a free-standing (100) film of 6 cation layers cut from polar orthorhombic (Pca21) Hf0.5Zr0.5O2, polar axis c, Hf and Zr in alternate planes, with 1 HCl taken up on each face per 26 Å² cell by r2SCAN+rVV10 (remark: not checked against measurements; sensitive to the arrangement of H) => vacuum level at the polarization's positive face minus that at its negative face -0.22 eV, change in ionisation energy from the bare film (from the bulk band edge, mean of both faces) 0.57 eV